First-principles data

According to HISS+SOC, a (10-10)-oriented surface of Ca₃IrAl₃Si₂ (P-62m) (11.8 Å thick film) has a WF of 2.95 eV.

According to DFT (PBEsol), Cd substituting for Au (site 1 of 3) in Sr₂MgAu₄In₃ (C222) (substituted fraction x = 1/12) has a ΔE_sub of 0.41 eV.

According to DFT (r2SCAN), NaZr₂VF₁₁ (C2/m) has a unit-cell edge length a of 9.180 Å, a lattice parameter b of 6.753 Å and a lattice constant c of 7.802 Å.

At the r2SCAN+rVV10 level, a 2D sheet of PbMn₂Br₆ (C2/m) (number of layers: 1) (remark: doubtful) shows a hole eff. mass (directional harmonic avg.) of 0.878 m0.

At the hybrid DFT (HSE06) level, Gd2Tl (P63/mmc) shows a net spin moment of 5.08 μB per atom.

At the DFT (r2SCAN) level, a neutral Ru-on-Rh antisite (site 1 of 2) in RuRh₃ (I4/mmm) (32-atom host supercell, Rh-rich regime) shows a formation enthalpy of -0.03 eV.

At the PET-MAD-S 1.6+D3(BJ) (machine-learned potential) level, YInSe₃ (R3m) shows an elastic stiffness c44 of 12.45 GPa and a ν_H of 0.272.

According to DFT-LDA, a neutral Ag-on-Cu antisite (site 1 of 2) in AgCu₂I₄ (I-4) (35-atom cell, μ_i = μ_i(pure element)) (remark: doubtful: it includes the strain energy of another functional's geometry) has a formation enthalpy of -0.01 eV.

At the DFT (r2SCAN) level, IrCo₂Ni₃Si₆ (Pmm2) shows an average DOS within approximately ±0.4 eV of the Fermi level of 0.266 states/eV per atom, a near-E_F spin polarization of -21.76 % and a highest spin magnetic moment among all atomic sites of 0.629 μ_B.

According to DFT (PBEsol), Zr substituting for Y (next to 3 As and 3 Te) in Y₃AsTe₂ (P-3m1) (substituted fraction x = 1/12) has an average DOS within approximately ±0.4 eV of the Fermi level of 0.515 states/eV per atom.

At the PET-OMat-S (machine-learned potential) level, LaAgAl₄Ge₂ (R-3m) shows a formation energy per atom of -0.30 eV atom⁻¹.

At the DFT (r2SCAN) level, the (010) surface of In4AlP2Sb3 (Cm) (4.4 Å film) shows a computed E_g^dir of 1.712 eV.

According to MACE-MPA-0 (machine-learned potential), a (11-20)-oriented surface of TaNb₂VC₂ (P3m1) (6.1 Å thick film) has a surface energy γ of 2.83 J/m2.

At the DFT-LDA level, a neutral native P interstitial in Ta₂BP (P6₃/mmc) (cell size N_atoms = 32) shows an average DOS within approximately ±0.4 eV of the Fermi level of 0.294 states/eV per atom.

At the PBEsol+DMFT level, the (100) surface of Fe7Ni3 (C2/m) (6.3 Å film) shows a computed electronic band gap of 0.00 eV.

At the r2SCAN+rVV10 level, VW₈ (I4/mmm) shows a mean atomic volume of 15.5 Å3/atom.